DFT results

Task: estimate the r²SCAN+rVV10 result for an isolated slab with 6 metal-atom layers built from bulk ferroelectric Pca21 Hf<sub>0.5</sub>Zr<sub>0.5</sub>O<sub>2</sub> in the (010) orientation (polar axis c, Hf and Zr in alternate planes, 2×1 cell, bare, doped with 2 La for Hf and 1 O vacancy per 53 Å² cell, dopants in the outermost cation layer) (remark: not checked against measurements; includes a lasting rearrangement of the host).
Answer: mean change on doping in the bond vectors of cation layer 1, counted from the face near the dopants 1.03 Å, mean change on doping in the bond vectors of cation layer 2, counted from the face near the dopants 0.52 Å, mean change on doping in the bond vectors of cation layer 3, counted from the face near the dopants 0.15 Å, mean change on doping in the bond vectors of cation layer 4, counted from the face near the dopants 0.03 Å, mean change on doping in the bond vectors of cation layer 5, counted from the face near the dopants 0.01 Å and mean change on doping in the bond vectors of cation layer 6, counted from the face near the dopants 0.00 Å